| compound | space group | functional | result |
|---|---|---|---|
| Zn2MgTeO6 | C2/c | r2SCAN+SOC | valence-band spin splitting Δ_v 0.00 meV; valence-band spin-splitting coefficient α 0.00 eV Å; SOC-induced conduction-band spin splitting 0.00 meV; spin-splitting parameter α of the conduction band 0.00 eV Å |
| Cs4CaGe3Br12 | Im-3m | r2SCAN+SOC | valence-band spin splitting Δ_v 0.00 meV; valence-band spin-splitting coefficient α 0.00 eV Å; conduction-band split-off energy 0.14 eV; SOC-induced conduction-band spin splitting 0.00 meV; spin-splitting parameter α of the conduction band 0.00 eV Å |
| Rb2GeS3 | C2/m | r2SCAN+SOC | valence-band spin splitting Δ_v 0.00 meV; valence-band spin-splitting coefficient α 0.00 eV Å; SOC-induced conduction-band spin splitting 0.00 meV; spin-splitting parameter α of the conduction band 0.00 eV Å |
| In4TlCl5 | I4/m | r2SCAN+SOC | valence-band spin splitting Δ_v 0.00 meV; valence-band spin-splitting coefficient α 0.00 eV Å; SOC-induced conduction-band spin splitting 0.00 meV; spin-splitting parameter α of the conduction band 0.00 eV Å |
| monazite-type CrSrO4 | - | r2SCAN+SOC | valence-band spin splitting Δ_v 0.00 meV; valence-band spin-splitting coefficient α 0.00 eV Å; SOC-induced conduction-band spin splitting 0.00 meV; spin-splitting parameter α of the conduction band 0.00 eV Å |
| orthorhombic Ga2Se3 | Imm2 | r2SCAN+SOC | valence-band spin splitting Δ_v 0.00 meV; SOC-induced conduction-band spin splitting 0.00 meV; spin-splitting parameter α of the conduction band 0.06 eV Å |
| C26H32N8O6S2 | P-1 | r2SCAN+SOC | valence-band spin splitting Δ_v 0.00 meV; valence-band spin-splitting coefficient α 0.00 eV Å; SOC-induced conduction-band spin splitting 0.00 meV; spin-splitting parameter α of the conduction band 0.00 eV Å |
| Al2Ru3Si3 | P-1 | r2SCAN+SOC | valence-band spin splitting Δ_v 0.00 meV; valence-band spin-splitting coefficient α 0.00 eV Å; SOC-induced conduction-band spin splitting 0.00 meV; spin-splitting parameter α of the conduction band 0.00 eV Å |
| K2Pt | Fm-3m | r2SCAN+SOC | valence-band spin splitting Δ_v 0.00 meV; valence-band spin-splitting coefficient α 0.00 eV Å; SOC-induced conduction-band spin splitting 0.00 meV; spin-splitting parameter α of the conduction band 0.00 eV Å |
| MgLi6Br2Cl6 | Fm-3m | r2SCAN+SOC | valence-band spin splitting Δ_v 0.00 meV; valence-band spin-splitting coefficient α 0.00 eV Å; SOC-induced conduction-band spin splitting 0.00 meV; spin-splitting parameter α of the conduction band 0.00 eV Å |
| Fr3GaF6 | Fm-3m | r2SCAN+SOC | valence-band spin splitting Δ_v 0.00 meV; valence-band spin-splitting coefficient α 0.00 eV Å; SOC-induced conduction-band spin splitting 0.00 meV; spin-splitting parameter α of the conduction band 0.00 eV Å |
| C2H7AgN6O | P21/c | r2SCAN+SOC | valence-band spin splitting Δ_v 0.00 meV; valence-band spin-splitting coefficient α 0.00 eV Å; SOC-induced conduction-band spin splitting 0.00 meV; spin-splitting parameter α of the conduction band 0.00 eV Å |